Computed values

Ga1 S3 Sc1 (space group Cmc21)
functional: HSE06+D3
highest vibration at Γ, without the longitudinal shift, in HSE06: 391 cm⁻¹